| Formula | System | Method | Shortest distance from Sr to a coordinated carboxyl O atom [Å] | Longest Sr–O(carboxyl) bond length [Å] | Bond length from Sr to the ligand's alcohol OH [Å] | Shortest Sr–OH2 bond length [Å] | Sr–H2O bond length (max) [Å] |
|---|---|---|---|---|---|---|---|
| [Sr(C6H5O7)(H2O)5]− in water | dodecahedral, singlet, ligand bound by 1 alcohol OH and 2 carboxyl O, protonated at coordinated alcohol O; ligand, in any protonation state: citrate | B3LYP-D4/C-PCM with no outer waters | 2.537 | 2.573 | 2.549 | 2.604 | 2.680 |